Q: What does r2SCAN+rVV10 on r2SCAN geometries give for the recoil ejection of Cl from the surface of hydrogen-terminated silicon (100)-(2×1) with singly capped dimer atoms, modified by adding 1.7 × 10¹⁴ cm⁻² of HCl (Cl recoil perpendicular to and away from the surface, outermost site, 1 Cl–Si surface bond, cell area 1.18 nm², 0 K) (remark: the same calculation in r2SCAN missed its lab check on differences between elements' cohesive energies)?
A: The ΔE for removal of neutral Cl to infinity (all atoms frozen) is 4.21 eV.